Simulation summary

O_i in amorphous InGaZnO<sub>4</sub> with a low mass density of 5.53 g/cm³, at a site where it rests at charge 0 as a peroxide ion, with O bonded to Zn at 1.98 Å, In at 2.17 Å, and O bonded to Ga at 1.99 Å, Zn at 2.05 Å, In at 2.57 Å
functional: HSE
remark: a learned potential made the glass; not checked against measurements, and a related check on crystals missed; the RPA puts such levels lower in energy; one site in one model
(-2/0) transition level below the conduction band: 0.88 eV

polar orthorhombic (space group No. 29) Hf<sub>0.5</sub>Zr<sub>0.5</sub>O<sub>2</sub> co-substituted with La (6.25% of cation sites) and Sc (6.25% of cation sites) plus compensating O-site vacancies (3.12% of O sites), stress-free, one quasi-random Hf14Zr14La2Sc2O62 cell
functional: r2SCAN+rVV10
remark: the polar phase is strongly distorted
effective CN of Sc: 6.4
average bond distance of Sc to its bonded neighbors: 2.154 Å
effective CN of O: 3.3
average bond distance of O to its bonded neighbors: 2.144 Å

In at the Cu(111)/TaN(0001) coincidence interface with N-terminated WC-type TaN, substituting on the most open Cu site, one solute atom per 0.66 nm², matched at 4:3 surface cells, rotated by 30°, TaN strained by -0.6% and -0.6%
functional: r²SCAN
remark: not checked against measurements; an idealized interface, with no sites tried inside the TaN
energy change on moving the solute from a substitutional site in bulk Cu to the segregation site: 0.01 eV

monoclinic As2Se3 in P21/c, interstitial H
functional: DD-RSH-CAM
remark: a lower state may be missing; this method missed its lab check
maximum stable charge state: 1 e
minimum stable charge state: -1 e

FeSi-type RuSi in P2<sub>1</sub>3, No. 198, Te on the Si site, with the pure elements as reservoirs
functional: HSE
remark: an unsure finite-size correction; not checked against measurements
formation energy for E<sub>F</sub> in the middle of the band gap: 3.33 eV
energetically most favorable charge state, Fermi level halfway between VBM and CBM: 1 e
formation energy (charge +2, Fermi level at VBM): 2.60 eV
formation energy (charge +1, Fermi level at VBM): 2.96 eV
formation energy (charge 0, Fermi level at VBM): 3.46 eV

Pca2_1 Hf<sub>0.5</sub>Zr<sub>0.5</sub>O<sub>2</sub> (010) slab in vacuum (6 cation layers), polar axis c, Hf and Zr in alternate planes, with 1 × (3 O replaced by 2 N) on each face per 27 Å² cell
functional: r2SCAN+rVV10
remark: not checked against measurements
⟨q<sub>Bader</sub>⟩ of cations in cation layer 1 (numbered from the higher-E<sub>vac</sub> side): 2.45 e
⟨q<sub>Bader</sub>⟩ of cations in cation layer 2 (numbered from the higher-E<sub>vac</sub> side): 2.57 e
⟨q<sub>Bader</sub>⟩ of cations in cation layer 3 (numbered from the higher-E<sub>vac</sub> side): 2.67 e
⟨q<sub>Bader</sub>⟩ of cations in cation layer 4 (numbered from the higher-E<sub>vac</sub> side): 2.67 e
⟨q<sub>Bader</sub>⟩ of cations in cation layer 5 (numbered from the higher-E<sub>vac</sub> side): 2.58 e
⟨q<sub>Bader</sub>⟩ of cations in cation layer 6 (numbered from the higher-E<sub>vac</sub> side): 2.38 e

amorphous Si<sub>3</sub>N<sub>4</sub> with 4.3×10¹⁴ cm⁻² NH<sub>2</sub> and 4.3×10¹⁴ cm⁻² NH, bis(ethylcyclopentadienyl)ruthenium adsorbed on a full inhibitor layer of acetic acid (bound by AcOH + NH2* → C2H3O2* + NH3; 4.3 per nm²), less one molecule per cell,, 1.16 nm² cell
functional: ωB97M-V//r2SCAN+rVV10
remark: not checked against measurements; one patch of a glass that a learned potential made; the slab has a lower form
energy change on adsorption of the intact molecule (negative if bound): -1.12 eV

O guest atoms at the symmetric (20-21)[1-210] tilt boundary of hcp Ru, interstitial, 4.18 solute atoms per nm²
functional: r²SCAN
minimum O-Ru distance: 2.06 Å
net Bader charge of the O solute atom: -1.04 e
change in grain boundary normal expansion with respect to the clean boundary: 0.27 Å